Calculated properties

- the reaction TaCp(CO)4* → TaCp(CO)3* + CO* on Si-terminated TaSi2(10-12): optB88-vdW//rev-vdW-DF2 (remark: this method puts whole depositions too far uphill; the surface itself rearranges) reaction energy (each species adsorbed separately) -1.63 eV
- surface reaction Ta(CH3)3Cl2* + AlH2* ⟶ Ta(CH3)3Cl* + AlH2Cl* on the Al-terminated Al3Ta(110) slab: RPBE//rev-vdW-DF2 (remark: this method puts whole depositions too far uphill; an adsorbed state has a lower form, perhaps behind a barrier) reaction energy (each species adsorbed separately) -1.60 eV
- reaction RuO(MeCp)* → Ru(MeCp)* + O* on Ru(0001): rev-vdW-DF2 (remark: this method puts whole depositions too far uphill) reaction energy (each species adsorbed separately) -0.64 eV
- CH2NH2(ads) → CHNH2(ads) + H(ads) on ε-TaN(10-11) (N termination): r2SCAN+rVV10//rev-vdW-DF2 (remark: not checked against measurements) reaction energy (each species adsorbed separately) -0.56 eV
- CH3OH(a) → CH2OH(a) + H(a) on the Rh(111) facet: optB88-vdW//rev-vdW-DF2 (remark: not checked against measurements) reaction energy (each species adsorbed separately) -0.04 eV
- amorphous HfO2 with 6.7 OH per nm², reaction [C2H3O2]* + HfCp2Cl2 → Cl* + [C2H3O2]Hf(C5H5)2Cl* (HfCp2Cl2 = dichlorobis(cyclopentadienyl)hafnium) at a full inhibitor layer of acetic acid (bound by AcOH + OH* → C2H3O2* + H2O; 6.7 per nm²), 1.19 nm² cell: ωB97M-V//r2SCAN+rVV10 (remark: not checked against measurements; in the adsorbed product the ligand only bridges to the surface; one patch of a glass that a learned potential made) reaction energy (from the separated reactants to the adsorbed products) 0.06 eV
- *CCCHCHCCHO + *O → *CCCHCHCCO + *OH on Mo(111): RPBE//rev-vdW-DF2 (remark: not checked against measurements) reaction energy (each species adsorbed separately) -0.14 eV
- OOH(a) → O2(a) + H(a) on the W(110) facet: rev-vdW-DF2 (remark: not checked against measurements) reaction energy (each species adsorbed separately) 0.21 eV
- decomposition SiH3F* → SiH3* + F* over Ni-terminated δ-Ni2Si(100), indexed with b < a < c: optB88-vdW//rev-vdW-DF2 (remark: not checked against measurements) reaction energy (each species adsorbed separately) 0.26 eV
- a-SiO2 with a surface OH coverage of 4.1 per nm², reaction O-H* + MoO2Br2 → O-MoOBr2(OH)*, supercell area of 1.45 nm²: optB88-vdW//r2SCAN+rVV10 (remark: not checked against measurements; one patch of a glass that a learned potential made; the slab has a lower form) reaction energy (from the separated reactants to the adsorbed products) -0.39 eV
- hydrogen-terminated silicon (110) surface with one H atom on each topmost Si, reaction Si-H* + SiMe3(NMe2) → Si-NMe2* + SiHMe3 (SiMe3(NMe2) = (dimethylamino)trimethylsilane), supercell area of 1.25 nm²: ωB97M-V//r2SCAN+rVV10 (remark: not checked against measurements) reaction energy (from the separated reactants to the adsorbed products) -0.17 eV, reaction energy (from the separated reactants to the separated products) 0.21 eV, desorption energy of the gaseous product 0.38 eV
- fluorinated β-Ga2O3 (010) surface with an F coverage of 11.6 nm⁻², ligand transfer F* + SiHCl(CH3)2 → Cl* + SiHF(CH3)2, which hands Cl to a top Ga atom (originally bonded to 3 F and 2 O), cell area 1.37 nm²: HSE06-D3(BJ)//r2SCAN+rVV10 (remark: not checked against measurements; the ligand ends on another atom; the surface is metastable, as it has a lower form) reaction energy (from the separated reactants to the separated products) -0.74 eV
- clean Ir(111), reaction Ru(EtCp)2 → C14H17Ru* + H* (dissociative adsorption), surface supercell of 1.02 nm²: r2SCAN+rVV10 (remark: not checked against measurements) reaction energy (from the separated reactants to the product, at the best site found) -1.31 eV
- decomposition of chemisorbed or physisorbed Hf(CH3)2 to surface-bound Hf(CH2)(CH3) and H on Hf/N-terminated HfN(100): r2SCAN+rVV10//rev-vdW-DF2 (remark: this method puts whole depositions too far uphill; the program warned about an electronic state) reaction energy (each species adsorbed separately) -0.13 eV
- reaction Si2* → 2 Si* on Si-terminated Mo3Si(110): RPBE//rev-vdW-DF2 (remark: not checked against measurements) reaction energy (each species adsorbed separately) 0.05 eV
- CH3C(N)NC(CH)O* fragmentation step giving CH3C(N)N* + CHCO* on an Cu(111) slab: optB88-vdW//rev-vdW-DF2 (remark: not checked against measurements) reaction energy (each species adsorbed separately) 0.71 eV
- amorphous Si3N4 with 4.3 NH2 and 4.3 NH per nm², reaction N-H* + HfCl4 → N-HfCl3* + HCl (first ligand exchange), 1.16 nm² cell: r2SCAN+rVV10 (remark: not checked against measurements; its edge-sharing tetrahedra may be unusually reactive; one patch of a glass that a learned potential made) reaction energy (from the separated reactants to the separated products) -0.58 eV, reaction energy (from the separated reactants to the adsorbed products, before desorption) -0.99 eV, desorption energy of the gaseous product 0.41 eV
- hydrogenated amorphous silicon-carbon alloy (a-SiC:H) with 42 at.% H (model composition Si40C44H60), reaction Si-Si + H2O → Si-OH + H-Si of one molecule with one Si-Si bond, single representative site, bond length 2.31 Å, nearest neighbors 1 H, 2 C and 1 Si for the attacked Si and 2 C and 2 Si for the leaving Si, whose other bonds lie at 103°, 113° and 114° to the breaking bond: r2SCAN+rVV10 (remark: this method missed its lab check on reaction energies; the glass is a bond-switching model) reaction energy (from the free gas and the empty glass, negative if favourable) 0.30 eV
- CH3CCHC(CH3)O(a) → CH3CCHCCH3(a) + O(a) on the Al-terminated (100) face of RuAl: optB88-vdW//rev-vdW-DF2 (remark: not checked against measurements) reaction energy (each species adsorbed separately) -0.52 eV
- amorphous MoO3 surface bearing 4.1 OH groups per square nanometer, a model of the native oxide on Mo metal, reaction MoOCl4 → MoOCl3* + Cl*, supercell area of 1.46 nm²: optB88-vdW//r2SCAN+rVV10 (remark: not checked against measurements; one patch of a glass that a learned potential made) reaction energy (from the separated reactants to the adsorbed products) -1.06 eV
- CHNH2(ads) → NH2(ads) + CH(ads) on Al3Ti(110) with Al termination: r2SCAN+rVV10//rev-vdW-DF2 (remark: not checked against measurements) reaction energy (each species adsorbed separately) -1.37 eV
- a-TiO2 with a surface OH coverage of 4.1 per nm², reaction O-H* + HfCl4 → O-HfCl3* + HCl at a full inhibitor layer of 3-hexyne (bound by hexyne + H* → C6H11*; 2.7 per nm²), less one molecule per cell,, supercell area of 1.46 nm²: r2SCAN+rVV10 (remark: not checked against measurements; one patch of a glass that a learned potential made; the separated products may be too high) reaction energy (from the separated reactants to the separated products) -0.68 eV
- formation of Mo(NH3)Cl2* and Cl* from Mo(NH3)Cl3* on the Mo/N-terminated β-Mo2N(001) slab: RPBE//rev-vdW-DF2 (remark: this method puts whole depositions too far uphill) reaction energy (each species adsorbed separately) -0.24 eV
- surface reaction cyclo[CH2CH2CHCHCH](ads) → CpH(ads) + H(ads) on Ni/Si-terminated NiSi(111): r2SCAN+rVV10//rev-vdW-DF2 (remark: not checked against measurements) reaction energy (each species adsorbed separately) 0.28 eV